{"formula": "HfZr₃C₂As₂", "sg": "P3m1, No. 156", "xc": "PBEsol", "elastic stiffness constant C44 [GPa]": 148.3, "Poisson's ratio νH in the Hill approximation": 0.284, "longitudinal wave speed cL in a polycrystal [km/s]": 5.957, "transverse wave speed cT in a polycrystalline solid [km/s]": 3.270, "Debye temperature from elastic wave velocities [K]": 431.9}
{"formula": "TaTiSi", "sg": "I4/mmm, No. 139", "xc": "MACE-MPA-0 (machine-learned potential)", "elastic stiffness constant C44 [GPa]": 102.8, "Poisson's ratio νH in the Hill approximation": 0.252, "longitudinal wave speed cL in a polycrystal [km/s]": 5.887, "transverse wave speed cT in a polycrystalline solid [km/s]": 3.390, "Debye temperature from elastic wave velocities [K]": 448.1}